According to r2SCAN+rVV10, the (010) face of C6H10Cu2N20 (P21/c) (terminated by H over NH2) has a tensile surface stress τ averaged over in-plane directions of 0.4 N/m. According to r²SCAN, the (011) face of VRh2Zn (Pmmm) (terminated by 2 Rh over VZn) has a tensile surface stress τ averaged over in-plane directions of 1.9 N/m. At the r²SCAN level, the (001) surface of Pt4Zn3Al (I4/mmm) (ending in half a plane of Zn over 2 Pt) shows a tensile surface stress τ averaged over in-plane directions of 0.5 N/m. According to r²SCAN, the (0001) surface of LaMg2 (P63/mmc) (ending in half a plane of Mg over La) has a tensile surface stress τ averaged over in-plane directions of 0.3 N/m. According to r²SCAN, the (101) face of Cd2GeAs4 (Pnma) (terminated by 2 Cd over As) has a tensile surface stress τ averaged over in-plane directions of 0.4 N/m. At the r²SCAN level, the (110) face of inverse spinel ferrosoferric oxide (terminated by a half-occupied layer of FeO2 over Fe2O2) shows a tensile surface stress τ averaged over in-plane directions of -0.6 N/m. According to r²SCAN, the (10-10) face of Y3CuSiS7 (P63) (terminated by S over S and Y) has a tensile surface stress τ averaged over in-plane directions of 1.0 N/m. According to r²SCAN, the (001) face of beta-lithium metatitanate (terminated by a half-occupied layer of Li over 3 O) has a tensile surface stress τ averaged over in-plane directions of -1.5 N/m. At the r²SCAN level, the (110) face of MgPtNbO6 (P42nm) (terminated by 3 O over Mg2Pt2Nb2O6) shows a tensile surface stress τ averaged over in-plane directions of 1.5 N/m. According to r²SCAN, the (110) face of fergusonite terbium orthoniobate (terminated by TbO over O) (remark: 4f levels left out) has a tensile surface stress τ averaged over in-plane directions of 1.4 N/m. According to r2SCAN+rVV10, the (001) face of CeTeCl (Pnma) (terminated by Cl over Ce) has a tensile surface stress τ averaged over in-plane directions of 1.6 N/m. At the r²SCAN level, the (021) face of CrFe3Al2 (Cmmm) (terminated by a half-occupied layer of Al over Fe) shows a tensile surface stress τ averaged over in-plane directions of 1.3 N/m. At the r²SCAN level, the (100) face of SrMgPt (Pnma) (terminated by Sr over Mg) shows a tensile surface stress τ averaged over in-plane directions of 1.5 N/m. According to r²SCAN, the (001) surface of GdBi2O4I (P4/mmm) (ending in half a plane of I over Bi) has a tensile surface stress τ averaged over in-plane directions of 0.7 N/m. At the r²SCAN level, the (110) face of Zr2Sb (I4/mmm) (terminated by a half-occupied layer of Zr over ZrSb) shows a tensile surface stress τ averaged over in-plane directions of 2.2 N/m. At the r²SCAN level, the (101) face of NpAu2Si2 (I4/mmm) (terminated by a half-occupied layer of Np over Au) shows a tensile surface stress τ averaged over in-plane directions of 1.0 N/m. According to r²SCAN, the (10-11) face of Ni3Sn-type MoRh3 (terminated by MoRh over 2 Rh) has a tensile surface stress τ averaged over in-plane directions of 2.8 N/m. According to r²SCAN, the (0001) face of CrN2 (chromium dinitride) (P63/mmc) (terminated by N over Cr) has a tensile surface stress τ averaged over in-plane directions of -2.0 N/m. According to r²SCAN, the (210) surface of NdN (Fm-3m) (ending in NdN over NdN) (remark: 4f levels left out) has a tensile surface stress τ averaged over in-plane directions of 0.4 N/m. According to r²SCAN, the (001) surface of HoSe2 (P4/nmm) (ending in Se over Ho) has a tensile surface stress τ averaged over in-plane directions of 2.8 N/m. At the r²SCAN level, the (103) face of Ni4Ir3 (I4/mmm) (terminated by a half-occupied layer of Ir over Ir and Ni) shows a tensile surface stress τ averaged over in-plane directions of 2.2 N/m. At the r²SCAN level, the (100) face of BaIr2Si2 (P21/c) (terminated by Si over Ir) shows a tensile surface stress τ averaged over in-plane directions of 0.0 N/m. At the r²SCAN level, the (131) face of Hf6N5 (C2/m) (terminated by Hf6N5 over Hf6N5) shows a tensile surface stress τ averaged over in-plane directions of 4.1 N/m. At the r²SCAN level, the (100) face of SrAu2InAl (P4/nmm) (terminated by SrAu2InAl over SrAu2InAl) shows a tensile surface stress τ averaged over in-plane directions of 0.9 N/m.